Computed values

Q: What does r2SCAN+rVV10 shifted to the HSE06 gap give for SrZnSbBr (#166)?
A: The refractive index extrapolated to infinite wavelength is 2.78, the ε_∞ is 7.72, the optical constant n at 589 nm is 3.03, the long-wavelength Δn is 0.284, the birefringence (λ = 589 nm) is 0.255 and the direct absorption edge (α = 1 μm⁻¹) is 1.48 eV.

Task: estimate the r2SCAN+SOC result for C13H20BNO2 (#2).
Answer: SOC-induced valence-band spin splitting 0.00 meV, valence-band spin-splitting constant 0.00 eV Å, conduction-electron spin splitting 0.00 meV and conduction-band spin-splitting coefficient α 0.00 eV Å

Q: What does r2SCAN give for Nb2FeB2 (#71)?
A: The magnetic moment is 0.4 Bohr magnetons per atom.

Task: estimate the r2SCAN+U+rVV10 shifted to the HSE06 gap result for VO(SO4)·5H2O (Pmn21).
Answer: n_a(589 nm) 1.54, index of refraction for b-polarized light (589 nm) 1.55 and index of refraction for c-polarized light (589 nm) 1.65
Experimentally, VOSO4(H2O)5 (minasragrite, P21/c) has a refractive index of 1.536 (at 589 nm, biaxial crystal).

Task: estimate the r2SCAN result for Pb2CdPuO6 (#12).
Answer: formation energy per atom -1.8 eV atom⁻¹

Task: estimate the r2SCAN result for AgBi2F11 (Ibam).
Answer: wavelength of the dip in reflectivity 700 nm and reflectivity at the dip wavelength 13 %

Task: estimate the r2SCAN+rVV10 result for AgHg2I5 (#1).
Answer: formation energy per atom -0.3 eV atom⁻¹

Q: What does r2SCAN give for TiVMo14 (Cmmm)?
A: The maximum ρλ over the transport axes is 9.35 ×10⁻¹⁶ Ω m².

Q: What does r2SCAN shifted to the HSE06 gap give for Ba4RuRe2O12 (#166)?
A: The refractive index extrapolated to infinite wavelength is 3.20, the ε_∞ is 10.3, the optical constant n at 589 nm is 2.51, the long-wavelength Δn is 0.089, the birefringence (λ = 589 nm) is 1.264 and the direct absorption edge (α = 1 μm⁻¹) is 1.13 eV.

Q: What does HSE06 give for CsH3P2O7·H2O (#2)?
A: The computed E_gap is 7.6 eV.

Q: What does r2SCAN give for CaRhZn2Ga (#44)?
A: The mean net atomic charge of Ca from Bader analysis is 1.39 e, the mean net atomic charge of Rh from Bader analysis is -0.86 e, the mean net atomic charge of Zn from Bader analysis is -0.12 e and the mean net atomic charge of Ga from Bader analysis is -0.29 e.

Task: estimate the r2SCAN result for TaNb14In (#123).
Answer: orbital-resolved DOS at E_F for Ta 5d (eV⁻¹ per Ta atom) 0.73, orbital-resolved DOS at E_F for Nb 4d (eV⁻¹ per Nb atom) 1.04, orbital-resolved DOS at E_F for In 5s (eV⁻¹ per In atom) 0.056 and orbital-resolved DOS at E_F for In 5p (eV⁻¹ per In atom) 0.33